Computed values

With HSE, we obtain for Ta$_{3}$NbN$_{4}$O$_{4}$ (space group P1, #1) (remark: doubtful: it includes the strain energy of another functional's geometry) an energy relative to the composition-weighted average of TaNO and NbNO in their P21/c forms of 0.169 meV atom⁻¹.